Calculated properties

Q: What does GGA-PBEsol give for Cr segregated at the Σ5 (210)[001] symmetric tilt grain boundary in fcc Cu (1 solute atom per 0.86 nm²) (remark: only its sign in r2SCAN was checked against measurements)?
A: The Rice-Wang change in the work of separation per solute atom (negative if embrittling) (solute at its most stable site on either fracture surface) is 0.30 eV.

Task: estimate the RPBE result for Pd located at the Σ5 (001) twist grain boundary of fcc Rh (1 solute atom per 0.72 nm²) (remark: only its sign in r2SCAN was checked against measurements).
Answer: Rice-Wang change in the work of separation per solute atom (negative if embrittling) (solute at its most stable site on either fracture surface) -0.25 eV

Task: estimate the r²SCAN result for scandium at the Σ5 (210)[001] symmetric tilt grain boundary in bcc molybdenum (1 solute atom per 0.89 nm²) (remark: only its sign was checked against measurements).
Answer: Rice-Wang change in the work of separation per solute atom (negative if embrittling) (solute left where the cleavage finds it) -0.58 eV and change in the work of separation per area (solute left where the cleavage finds it) -0.10 J/m²

Q: What does RPBE give for Co substituting for Si at the (114)[1-10] symmetric tilt grain boundary in C11b WSi2 (one solute atom per 0.82 nm²) (remark: not checked against measurements; the fracture surfaces are metastable)?
A: The Rice-Wang change in the work of separation per solute atom (negative if embrittling) (solute left where the cleavage finds it) is 1.84 eV.